crystal  symmetry  case  functional  remark  result  lab value
ZrNbCoSi2  I-4m2  -  r²SCAN  -  ΔHf -0.49 eV per atom  -
CoNi3Cu2  #164  -  EAM (force field)  -  volume 11.2 A^3/atom  -
NaCuCdS2  P3m1  at 6 GPa  LDA  doubtful: the gap is so narrow that the bands may be inverted  conduction-band effective mass 0.11 m_0  -
α-Bi2O3  P21/c  +4.5% biaxial strain in the (001) plane  HSE  -  computed band-gap energy 3.35 eV  unstrained Bi2O3 (α, P21/c): band gap 2.84 eV (powder)
SnC2N2O2  P-1  -  LAK  -  hole effective mass (harmonic mean over directions) 1.134 m_0  -
CuTlTe2  P-4m2  -  GGA-PBEsol  -  Hill-averaged shear modulus GH 16.25 GPa; Hill-averaged Young's modulus 43.58 GPa; elastic modulus C11 70.28 GPa; elastic modulus C12 27.47 GPa; elastic modulus C13 39.11 GPa; elastic modulus C33 59.20 GPa  -
Ac2HfN2O2  #139  -  mBEEF  -  ΔHf -2.58 eV per atom  -
Hg2BeTe3  #164  -  BEEF-vdW  -  density of states within about 0.2 eV of the Fermi energy 0.596 states/eV per atom  -
AgAuBr4  #12  -  PBEsol+D3(BJ)  doubtful: it includes the strain energy of another functional's geometry  ΔHf -0.36 eV per atom  -
CrGa3  #139  cell parameters taken from CrAl3  HSE  -  magnetization M 0.83 μB/atom  -
WCu6Ti5  Cmmm  -  PET-OMat-S (machine-learned potential)  -  volume 14.4 A^3/atom  -
ZrTiCrC  #187  -  SevenNet-l3i5 (machine-learned potential)  doubtful: it relaxed to a cell whose proportions differ from the given one's by over 8%; without LO-TO splitting  maximum zone-center phonon frequency (no LO-TO splitting) 560 cm^-1  -
Cs5AgAs2  #166  -  r²SCAN  without LO-TO splitting  maximum zone-center phonon frequency (no LO-TO splitting) 201 cm^-1  -
LaY4Ga5  #123  -  GGA-PBEsol  -  volume 22.6 A^3/atom  -
ZnTe  F-43m  -  GGA-PBEsol  -  B0 51 GPa  bulk modulus 50.9 GPa
RaSnH6  #148  -  r²SCAN  -  elastic Debye temperature θD 254.4 K  -
NaSc2BiO6  #146  -  GGA-PBEsol  -  lattice constant a 5.485 angstrom; length of lattice vector c 14.67 angstrom; D_calc 5.446 g/cm3; ⟨dNN⟩ 2.091 angstrom  -
Ti3SnC  #221  -  RPA@r2SCAN  -  ΔHf -0.63 eV per atom  -
Mo3CAs  #63  +0.5% (001) biaxial strain  LDA  -  density of states within about 0.2 eV of the Fermi energy 0.751 states/eV per atom  -
C2H12Ga2N2  #14  under an applied pressure of 2 GPa  TM  doubtful  hole effective mass (harmonic mean over directions) 1.900 m_0  -
NbCuAl  #74  -  r²SCAN  -  B0 170 GPa  -
chromium(II) sulfide (CrS)  #194  cell parameters taken from CrSe  r²SCAN  -  magnetization M 2.00 μB/atom  -
Hf2Zr3N4  #164  -  MACE-MPA-0 (machine-learned potential)  -  volume 13.3 A^3/atom  -
In4Al3P2As5  #160  -  r²SCAN  -  computed band-gap energy 0.95 eV  -
VCu2  #71  -  HSE  -  density of states within about 0.2 eV of the Fermi energy 0.258 states/eV per atom; average vF 5.143 10⁵ m/s  -
Mn3Cu2Cd3  #71  -  PET-OMat-S (machine-learned potential)  without LO-TO splitting  maximum zone-center phonon frequency (no LO-TO splitting) 193 cm^-1  -
BaNiCl6  #166  under an applied pressure of 4 GPa  HSE  -  E_onset (α = 10 μm⁻¹) 1.516 eV; R(589 nm) 37.87 %; index of refraction at 589 nm 3.308; k (589 nm) 1.654; index of refraction at 193 nm 1.407; k (193 nm) 0.216  -
Hg5ZnSe5Te  #143  +3% (0001) biaxial strain, out-of-plane dimension fixed  r²SCAN  -  strain energy 16.83 meV/atom; ⟨σ∥⟩ (tension positive) 2.919 GPa  -
CuTaF6  #132  -  GGA-PBEsol  -  conduction-band effective mass 2.49 m_0  -
ZrVSi2O7  C2  spins ferromagnetic  optB88-vdW  -  magnetization M 0.27 μB/atom  -
GdZnGa  #194  -  GGA-PBEsol  -  ΔHf -0.59 eV per atom  -
CsHI2  #140  under uniaxial strain of -1% in the [100] direction  HSE  -  volume 44.0 A^3/atom  -